Calculated properties

- ErBi2O4Br (P4/mmm): r2SCAN+rVV10 D_calc 8.94 g/cm3, energy relative to competing phases -73 meV atom⁻¹